When zinc blende MgSe in No. 216 (temperature: 300) is calculated with Boltzmann equation in r2SCAN+rVV10, the r²SCAN+rVV10 κl,avg at T = 300 K is 25.4 W/m·K, the lowest directional κL at 300 K (r2SCAN, phonon BTE) is 25.37 W/m·K, the anisotropy factor κ_lat(max)/κ_lat(min) at T = 300 K from the BTE with the r2SCAN meta-GGA is 1.00, the r2SCAN Boltzmann-equation mean phonon linewidth relative to frequency at 300 K is 0.69 % and the Wigner coherence term as a fraction of the total lattice thermal conductivity at 300 K (r2SCAN, Boltzmann transport) is 0.69 %.